Computed values

Formula	Space group	System	Functional	Remark	Result
indium(III) arsenide	-	interstitial lithium (Li_i), [defect] = 1×10²⁰ cm⁻³, q = +1, ignoring scattering from mobile carriers	PBEsol (partly with r2SCAN force constants) + T-matrix and Boltzmann transport	the same calculation in r2SCAN missed its lab check on dopants that give free carriers; the defect's scattering is probably a little low; the host's gap nearly or wholly closes in this functional	lattice thermal conductivity at 300 K (free paths limited by boundaries to 20 nm) 2.70 W/(m K); lattice thermal conductivity at 300 K (free paths limited by boundaries to 100 nm) 5.55 W/(m K); lattice thermal conductivity at 300 K (free paths limited by boundaries to 1000 nm) 11.0 W/(m K)
α-stannous oxide	P4/nmm	phosphorus-on-tin substitution (PSn)	r2SCAN+rVV10 with HSE06 band edges	this method missed its lab check	highest stable charge 1 e; lowest stable charge 0.00 e
clean Ru(0001) surface	-	reaction [C4H8O3P]H* + RuO4 → [C4H8O3P]ORuO2(OH)* at a full inhibitor layer of butylphosphonic acid (bound by BuPO3H2 → PC4H10O3* + ½ H2; 5.7 per nm²), 1.57 nm² surface unit cell	r2SCAN+rVV10	not checked against measurements; the reference layer relaxed to a lower form	transition-state energy (relative to the separated reactants) 0.24 eV; reaction energy (from the separated reactants to the adsorbed products) -1.65 eV
bare Cu(111) surface	-	ordered monolayer of the phosphonic acid C11H23O3P (R-PO(OH)2 → RPO3H* + ½ H2, R = undec-10-enyl)	r2SCAN+rVV10 on rev-vdW-DF2 geometries	not checked against measurements; a small difference, which magnifies errors	reaction energy per added molecule (on going from 3.64 to 4.55 per nm², negative if favourable) -2.2 eV; reaction energy per added molecule (on going from 4.55 to 5.21 per nm², negative if favourable) -2.5 eV
bare Si(100), with buckled dimers (p(2×2))	-	Cl atom (bonded to Ta; Cl-Ta 2.25 Å; one of 2 alike) of intact adsorbed TaCl5, coverage 0.85 per nm²	r2SCAN on r2SCAN+rVV10 geometries	partly dissociated, with a bond stretched by over 18%; at best metastable, as a reacted form is lower	Bader charge of Cl (ground state) -0.47 e
cleavage of the SiH2CH2–H bond in gas-phase CH2SiH3	-	parent molecule: silylmethyl radical	ωB97M-V//ωB97X-D3(BJ)	not checked against measurements	bond dissociation energy at 0 K 2.38 eV
Zn-site-doped ZnO (P63mc, [Nb]/([Nb]+[Zn]) = 6.25%, N_Nb = 2.6×10²¹ cm⁻³)	-	regularly spaced neutral dopants, constrained to the pristine r2SCAN cell, no SO coupling	LAK on r2SCAN geometries	not checked against measurements	mean energy of the lowest majority-spin Nb d level in the conduction band (above the valence band edge) 2.41 eV; bottom of the lowest majority-spin Nb d level in the conduction band (above the valence band edge) 2.33 eV; top of the lowest majority-spin Nb d level in the conduction band (above the valence band edge) 2.51 eV; filling of the lowest majority-spin Nb d level in the conduction band 100 %; share on Nb of the lowest majority-spin Nb d level in the conduction band 79 %
Al-for-Ru substitution at the CSL interface of RuAl(110) and 3C-SiC(111) (Si-terminated)	-	single antisite per 1.64 nm², domain-matched 13:20 in surface cells, rotated 16.1°, residual strain of 0.8% and -1.3% in the SiC	RPBE	the same calculation in r2SCAN missed its lab check; an idealized interface, with no sites tried inside the SiC	Rice-Wang change in the work of separation per antisite atom (negative if embrittling) (antisite atom on the RuAl fracture surface) -0.58 eV
scandium-doped wurtzite GaN (16.7% of cation sites)	-	(0001) film, ε_xx = ε_yy = -3%, single SQS cell (Ga40Sc8N48)	r2SCAN+rVV10	not checked against measurements	longitudinal sound speed along c at open circuit 8.13 km/s
Hf(OMe)4 adsorbed on β-Si3N4(0001) with 6.0 F and 6.0 NH per nm²	-	coverage 0.67 per nm², intact	r2SCAN+rVV10	at best metastable, as a reacted form is lower in r2SCAN+rVV10	shortest bond from adsorbate Hf to surface F 2.38 Å; shortest hydrogen bond (N-H···O, from the surface's H to the acceptor) 2.01 Å; largest change in Hf-O bond length on adsorption 0.058 Å; largest change in C-O bond length on adsorption 0.022 Å
CCCCC* dissociation into CCC* and C2* on the Co/Si-terminated CoSi(100) surface	-	-	harmonic transition-state theory on r2SCAN+rVV10//rev-vdW-DF2	the same calculation in rev-vdW-DF2 missed its lab check on barriers; the slab's lower magnetic state isn't used	log10 of the forward rate constant in s⁻¹ (200 °C) 3.7; log10 of the forward rate constant in s⁻¹ (300 °C) 5.3; log10 of the forward rate constant in s⁻¹ (400 °C) 6.5; log10 of the backward rate constant in s⁻¹ (300 °C, per site at unit coverages) 2.2
SiClI3* → SiI3* + Cl* on the Si-terminated TaSi2(10-12) surface	-	-	harmonic transition-state theory on optB88-vdW//rev-vdW-DF2	the same calculation in rev-vdW-DF2 missed its lab check on barriers; the path may rise further; only an estimate, as no saddle converged; further bonds break past the saddle	log10 of the forward rate constant in s⁻¹ (200 °C) 10.1; log10 of the forward rate constant in s⁻¹ (300 °C) 10.5; log10 of the forward rate constant in s⁻¹ (400 °C) 10.8; log10 of the backward rate constant in s⁻¹ (300 °C, per site at unit coverages) -1.0; log10 of the reaction probability per collision from the gas (300 °C) -0.5
bare, unpassivated (001) surface of the C54 polymorph of TiSi2	-	surface Si atom (bonded to Si and 4 Ti, and to Si of the adsorbate; level with the adsorbate-free surface's top heavy atom; one of 2 alike) beside reacted SiH2Cl2 (split into SiH2 (on Si and Ti) and 2 × Cl (on Ti)), 0.64 nm⁻² coverage	PBEsol ΔSCF on r2SCAN+rVV10 geometries	its lab check passed, but had no case like this; the thin slab distorts; the surface is metastable, as it has a lower form; other products may be lower	core-level Si 2p3/2 binding energy (from the Fermi level, calibrated to one measured line) 99.34 eV; core-level Si 2p3/2 binding-energy shift (relative to the substrate's own line) 0.18 eV
AlCl3/NH-terminated TiN(111), NH filling the next N layer	-	1.08 intact molecules per nm²	r2SCAN+rVV10	an idealized termination; a bond of the surface opens	deformation energy of the surface 1.21 eV; deformation energy of the adsorbate 1.45 eV; interaction energy of the deformed adsorbate and surface -5.03 eV; nonlocal dispersion term of the adsorption energy -0.44 eV; zero-point energy change on adsorption 0.03 eV; highest harmonic wavenumber of the adsorbate 755 cm-1
HfSiO4 in non-crystalline form	-	reaction Hf-O + H2 → Hf-H + H-O of one molecule with one Hf-O bond, representative scissile bond of 2.06 Å, attacked Hf center 6-fold coordinated by O, departing O 3-fold by Hf, angled 111° and 115° from that bond	r2SCAN+rVV10	a learned potential made the glass; other bonds change too; the attacked bond doesn't fully break	zero-point correction to the transition-state energy (relative to the free gas and the empty glass) 0.15 eV; zero-point correction to the reaction energy (from the free gas and the empty glass) 0.24 eV
non-crystalline Ga-Zn oxide of metal composition Ga:Zn = 1:2	-	O atom (bonded to 2 Ga and 2 Zn at 1.89 to 2.12 Å), quenched structure 1, no defects	r²SCAN	such values missed their lab check; a learned potential made the glass	quadrupole coupling C_Q of ¹⁷O 1.15 MHz; field-gradient asymmetry η 0.81